crystal	space group	system	theory	result
trigonal AlGaScN3	P3m1, trigonal	-	GGA-PBE	arithmetic mean of the Voigt and Reuss shear moduli 74.36 GPa; aggregate Young's modulus Y (VRH) 193.3 GPa; elastic stiffness c11 277.6 GPa; elastic stiffness c12 105.1 GPa
monoclinic Sn3Cd2ZnO6	Cm, monoclinic	-	r²SCAN	calculated electronic band gap 1.51 eV
GaRbF4	-	(100) thin film, ≈7-Å-thick layer with the outermost F substituted by Br, indices in the ordered crystal's lattice basis	GGA-PBE	calculated electronic band gap 4.27 eV
cubic AgBa2Sb	Fm-3m, cubic	-	GGA-PBE	cell length a 8.350 Å; density 5.754 g/cc; average nearest-neighbor distance 3.616 Å; minimum interatomic distance 3.616 Å